- monoclinic In2Ga2N3As (#8): LAK N(E) within ~0.4 eV of E_F 0.099 states/eV per atom
- rhombohedral Pb4SSeTe2 (#160), As(S) center, 1-in-4 replacement: DFT (r2SCAN) theoretical width of the largest electronic gap close to E_F 0.443 eV, theoretical ε(lowest unoccupied) − ε(highest occupied) 0.000 eV
- monoclinic ScInS3 (#8), (010) facet, slab thickness = 5.7 Å: DFT (LDA) (remark: doubtful: it includes the strain energy of another functional's geometry) surface energy 0.7 J m⁻²
- rhombohedral WSSe (#160), 2D sheet, number of layers: 1: SCAN (remark: doubtful) electron affinity χ 3.4 eV
- monoclinic Mg2Ti3O8 (#12): DFT (PBEsol) (remark: doubtful: it includes the strain energy of another functional's geometry) ΔH_f -3.0 eV atom⁻¹
- Hf3CN2 (P21/m), neutral C interstitial, 24-atom cell, from the pure elements: DFT (PBEsol) defect formation energy 4.6 eV
- diamond (C), (111) facet, 16.4-Å-thick slab passivated with hydrogen: hybrid DFT (HSE06) theoretical minimum vertical band gap 3.239 eV [experiment: bulk C (diamond, Fd-3m): smallest direct gap = 7.12 eV (natural diamond, onset of direct absorption, optical absorption)]
- Li4BrCl3 (Pm-3m): PET-MAD-S 1.6 (machine-learned potential) shear modulus (VRH average) 21.46 GPa, Hill Young's modulus E_H 53.15 GPa, enthalpy of mixing ΔH_mix from the Fm-3m end members LiCl and LiBr 11.77 meV/atom, VRH Poisson's ratio 0.238, longitudinal sound velocity v_l (polycrystalline) 4.990 km s⁻¹, polycrystalline transverse sound velocity 2.925 km s⁻¹
- wolframite NiWO4, (001) facet, slab thickness = 7.4 Å: DFT (PBE) surface energy 1.2 J m⁻²
- Nb4WCN4 (P3m1), P substituting for N (site 2 of 4), 1 in 16: DFT (PBE) N(E) within ~0.4 eV of E_F 0.234 states/eV per atom
- monoclinic AuTlI4 (#14), 2D sheet, number of layers: 1: TPSS electron affinity χ 5.2 eV
- cubic NaCd2Ga (#216): DFT (PBE) mass density 5.897 g/cm³, nearest-neighbor distance averaged over all atoms 3.074 Å, a-axis lattice constant 7.098 Å, mean separation ⟨d⟩ between cadmium and its 8 closest neighbors 3.074 Å, mean separation ⟨d⟩ between gallium and its 8 closest neighbors 3.074 Å
- GeSi15 (Cm), P substituting for Si (site 3 of 15), 1 in 45: DFT (PBE) (remark: doubtful: it includes the strain energy of another functional's geometry) energy of substitution 0.3 eV
- rhombohedral Sn2SeTe (#166): SevenNet-0 (machine-learned potential) average volume per atom 30 Å3/atom
- Co3Pt2Cu3 (P4mm): WC (remark: doubtful: it includes the strain energy of another functional's geometry) ΔH_f 0.0 eV atom⁻¹
- cubic NiSi2 (#225), (111) facet, slab thickness = 12.4 Å: DFT (PBE) (remark: doubtful: it includes the strain energy of another functional's geometry) surface energy 1.0 J m⁻²